With BEEF-vdW on rev-vdW-DF2 geometries, we obtain for an ordered monolayer of the thiol C4H10S (R-SH → RS* + ½ H2, R = butyl) on unfunctionalized NiAl(110) (surface density 3.46 molecules per nm², 2 in each cell) (remark: not checked against measurements) a SAM formation energy per molecule vs the unfunctionalized surface and gas-phase precursor (negative if exothermic) of -1.00 eV and a Φ<sub>bare</sub> of 4.89 eV.
With PBEsol on HSE06 geometries, we obtain for a Si<sub>Al</sub>-N<sub>O</sub> pair in θ-Al<sub>2</sub>O<sub>3</sub> (charge +1, spin 1/2, on the Al site with 4 O at a mean 1.77 Å and the O site with 3 Al at a mean 1.79 Å, about C1 symmetry, nucleus: O with 3 Al at 1.77 to 1.88 Å, 2.58 Å from the atom with the most spin) a ¹⁷O Fermi contact term of -17.9 MHz, an anisotropic part b of the ¹⁷O hyperfine interaction (A∥ = a<sub>iso</sub> + 2b) of -15.9 MHz, a ¹⁷O quadrupolar coupling constant C<sub>Q</sub> of 2.08 MHz and a N↑ − N↓ in the atom's Voronoi cell of 0.096 electrons.
With harmonic transition-state theory on optB88-vdW//rev-vdW-DF2, we obtain for the reaction HCOOH* → HCOO* + H* on Ir(111) precovered with 1.9 (Cp) per nm² (1.61 nm² cell) (remark: the same calculation in rev-vdW-DF2 missed its lab check on clean surfaces' barriers; the layer has a lower arrangement that the search missed) a log10 of the forward rate coefficient in s⁻¹ at 200 °C of 12.5, a log10 of the forward rate coefficient in s⁻¹ at 300 °C of 12.5, a log10 of the forward rate coefficient in s⁻¹ at 400 °C of 12.6 and a log10 of the reverse reaction rate per site in s⁻¹ at unit coverages and 300 °C of 6.3.
With ωB97M-V//r2SCAN+rVV10, we obtain for the reaction O-AlMe2* + H2O → O-AlMe(OH)* + CH4 (co-reactant's ligand exchange; following O-H* + AlMe3 → O-AlMe2* + CH4; the grafted Al is bonded to one O and one OH of the surface) on amorphous HfO<sub>2</sub> with 6.7 OH/nm² (A = 1.19 nm² per surface cell) (remark: not checked against measurements; one patch of a glass that a learned potential made; other bonds change too) an overall reaction energy, from separated reactants to separated products of -0.80 eV, a reaction energy to the adsorbed product state, referenced to the separated reactants, before desorption of -1.01 eV and an E<sub>des</sub> of the gaseous product of 0.21 eV.